First-principles data

Q: What does r2SCAN on r2SCAN+rVV10 geometries give for one N2 molecule in non-crystalline ZrSiO4 (at one cell's bottleneck, centred 1.91 Å from the nearest atom of the undisturbed glass, closest contact N to O 2.21 Å) (remark: not checked against measurements; a learned potential made the glass; bonds of the glass change; what the saddle joins is unconfirmed; the barrier is only a lower bound for its path)?
A: The barrier to permeation (highest point of the easiest path through the glass, relative to the free gas) is 2.49 eV and the barrier to diffusion (highest point of the easiest path through the glass, relative to the lowest site) is 1.99 eV.

Task: estimate the r2SCAN on r2SCAN+rVV10 geometries result for one CO2 molecule in non-crystalline GeS2 (at one cell's bottleneck, centred 2.53 Å from the nearest atom of the undisturbed glass, closest contact O to S 2.82 Å) (remark: not checked against measurements; a learned potential made the glass).
Answer: barrier to permeation (highest point of the easiest path through the glass, relative to the free gas) 0.61 eV and barrier to diffusion (highest point of the easiest path through the glass, relative to the lowest site) 0.77 eV

Task: estimate the r2SCAN on r2SCAN+rVV10 geometries result for one Ne atom in non-crystalline SnO2 (at one cell's bottleneck, in a ring of 5 Sn and 5 O atoms, centred 1.64 Å from the nearest atom of the undisturbed glass, closest contact Ne to O 2.19 Å) (remark: not checked against measurements; a learned potential made the glass).
Answer: barrier to permeation (highest point of the easiest path through the glass, relative to the free gas) 2.88 eV and barrier to diffusion (highest point of the easiest path through the glass, relative to the lowest site) 2.23 eV

Task: estimate the rev-vdW-DF2 on r2SCAN+rVV10 geometries result for one N2 molecule in amorphous Nb2O5 (at one cell's bottleneck, in a ring of 6 Nb and 6 O atoms, centred 2.14 Å from the nearest atom of the undisturbed glass, closest contact N to O 2.55 Å) (remark: not checked against measurements; a learned potential made the glass; bonds of the glass change).
Answer: barrier to permeation (highest point of the easiest path through the glass, relative to the free gas) 0.89 eV and barrier to diffusion (highest point of the easiest path through the glass, relative to the lowest site) 1.21 eV

Q: What does r2SCAN on r2SCAN+rVV10 geometries give for one H2O molecule in amorphous La2Si2O7 (at one cell's bottleneck, in a ring of 2 La, 3 Si and 5 O atoms, centred 1.29 Å from the nearest atom of the undisturbed glass, closest contact H to O 1.82 Å) (remark: not checked against measurements; a learned potential made the glass; bonds of the glass change; for the intact gas, which may also react with the glass; a lower path may be missing)?
A: The barrier to permeation (highest point of the easiest path through the glass, relative to the free gas) is 0.88 eV.

Task: estimate the r2SCAN on r2SCAN+rVV10 geometries result for one Ar atom in non-crystalline LaAlO3 (remark: not checked against measurements; a learned potential made the glass; in some cells one of the path's saddles is unconfirmed, so the barrier may be too low).
Answer: barrier to permeation (highest point of the easiest path through the glass, relative to the free gas, median over 5 cells) 3.61 eV

Q: What does r2SCAN+rVV10 give for one triplet O2 molecule in non-crystalline Y2O3 (at one cell's bottleneck, centred 1.78 Å from the nearest atom of the undisturbed glass, closest contact O to O 2.12 Å) (remark: not checked against measurements; a learned potential made the glass; bonds of the glass change; the search can miss sites where the gas takes an electron or reacts; for the intact gas, which may also react with the glass; the gas reacts beyond the saddle; the gas is partly an ion, which semilocal DFT favours; some of the gas's spin passes to the glass; a lower path may be missing; the top is approximate, as no saddle converged)?
A: The barrier to permeation (highest point of the easiest path through the glass, relative to the free gas) is 2.92 eV and the zero-point correction to the barrier to permeation is 0.04 eV.

Q: What does r2SCAN+rVV10 give for one H2O molecule in non-crystalline GeSe2 (remark: not checked against measurements; a learned potential made the glass; in some cells a lower path may be missing, or the top is approximate, as no saddle converged, or one of the path's saddles is unconfirmed, so the barrier may be too low)?
A: The barrier to permeation (highest point of the easiest path through the glass, relative to the free gas, median over 5 cells) is 0.04 eV, the barrier to permeation with zero-point energy (highest point of the easiest path through the glass, relative to the free gas, median over 5 cells) is 0.09 eV, the barrier to diffusion (highest point of the easiest path through the glass, relative to the lowest site, median over 5 cells) is 0.60 eV and the barrier to diffusion with zero-point energy (highest point of the easiest path through the glass, relative to the lowest site, median over 5 cells) is 0.57 eV.

Q: What does r2SCAN on r2SCAN+rVV10 geometries give for one He atom in Si-rich a-SiN:H with 13 at.% H (Si52N56H16 model) (at one cell's bottleneck, in a ring of 4 Si and 4 N atoms, centred 1.87 Å from the nearest atom of the undisturbed glass, closest contact He to N 2.01 Å) (remark: not checked against measurements; the glass is a bond-switching model)?
A: The barrier to permeation (highest point of the easiest path through the glass, relative to the free gas) is 2.11 eV and the barrier to diffusion (highest point of the easiest path through the glass, relative to the lowest site) is 2.10 eV.

Q: What does r2SCAN on r2SCAN+rVV10 geometries give for one N2 molecule in amorphous MgAl2O4 (at one cell's bottleneck, centred 1.59 Å from the nearest atom of the undisturbed glass, closest contact N to Mg 2.17 Å) (remark: not checked against measurements; a learned potential made the glass; bonds of the glass change; what the saddle joins is unconfirmed; a lower path may be missing; the top is approximate, as no saddle converged)?
A: The barrier to permeation (highest point of the easiest path through the glass, relative to the free gas) is 4.11 eV and the barrier to diffusion (highest point of the easiest path through the glass, relative to the lowest site) is 3.31 eV.

Q: What does r2SCAN+rVV10 give for one NO molecule in amorphous TiSi2O6 (at one cell's bottleneck, in a ring of 3 Ti, 3 Si and 6 O atoms, centred 2.16 Å from the nearest atom of the undisturbed glass, closest contact N to O 2.32 Å) (remark: not checked against measurements; a learned potential made the glass; the search can miss sites where the gas takes an electron or reacts)?
A: The barrier to permeation (highest point of the easiest path through the glass, relative to the free gas) is 0.67 eV, the barrier to diffusion (highest point of the easiest path through the glass, relative to the lowest site) is 1.06 eV and the zero-point correction to the barrier to permeation is 0.06 eV.

Q: What does r2SCAN+rVV10 give for one He atom in non-crystalline As2Se3 (remark: not checked against measurements; a learned potential made the glass; in some cells a lower path may be missing, or the top is approximate, as no saddle converged)?
A: The barrier to permeation (highest point of the easiest path through the glass, relative to the free gas, median over 5 cells) is 0.48 eV, the barrier to permeation with zero-point energy (highest point of the easiest path through the glass, relative to the free gas, median over 5 cells) is 0.53 eV, the barrier to diffusion (highest point of the easiest path through the glass, relative to the lowest site, median over 5 cells) is 0.44 eV and the barrier to diffusion with zero-point energy (highest point of the easiest path through the glass, relative to the lowest site, median over 5 cells) is 0.46 eV.